Simulation summary

rhombohedral silver copper nickel fluoride AgCuNiF6 in R3 / r²SCAN+U / magnetic moment per atom 0.00 μB per atom
orthorhombic lithium manganese arsenide LiMnAs in Pnma / r²SCAN+rVV10 / magnetic moment per atom 0.00 μB per atom
rhombohedral zinc vanadium sulfide ZnVS2 in R-3m / DFT (r2SCAN) / magnetic moment per atom 0.00 μB per atom
trigonal potassium lutetium oxide K3Lu5O9 in P-31m / hybrid DFT (HSE06) / magnetic moment per atom 0.00 μB per atom